## cubic NaF(100)/tetragonal AlInP2(112) [zincblende (110)] interface
r2SCAN+rVV10 with HSE06 band edges results
valence-band offset (NaF minus AlInP2): -4.56 eV
conduction-band offset (NaF minus AlInP2): 2.09 eV

## rhombohedral Al2O3(01-12)/rhombohedral TeO3(01-12) interface
r2SCAN+rVV10 with HSE06 band edges results
valence-band offset (Al2O3 minus TeO3): -0.242 eV
conduction-band offset (Al2O3 minus TeO3): 4.81 eV

## cubic NaH(100)/cubic CaO(100) interface
r2SCAN+rVV10 with HSE06 band edges results
valence-band offset (NaH minus CaO): 0.436 eV
conduction-band offset (NaH minus CaO): 0.0202 eV

## Fm-3m CaF2(110) on Pnma Ca3SiO(100)
r2SCAN+rVV10 with HSE06 band edges results
valence-band offset (CaF2 minus Ca3SiO): -7.70 eV
conduction-band offset (CaF2 minus Ca3SiO): 1.24 eV